Within GGA-PBEsol, As1 Ti1 [Fm-3m] is found to have a density of 6.056 g/cm³, a mean distance to the nearest neighbour of 2.563 Å, a lattice constant a of 5.126 Å and a mean distance from the Ti site to its 6 nearest neighbours of 2.563 Å.
Within GGA-PBE, C6 Ge1 Si5 [P31m] is found to have a static dielectric constant of 10.7.